Computed values

r2SCAN+rVV10 with HSE06 band edges gives Fm-3m Cu(111) on Cmce Ba2PdF6(111), fit 2 (remark: this method failed a lab check: a barrier's change between two metals on one substrate) an n-type SBH of 1.51 eV and a p-type SBH of 2.52 eV.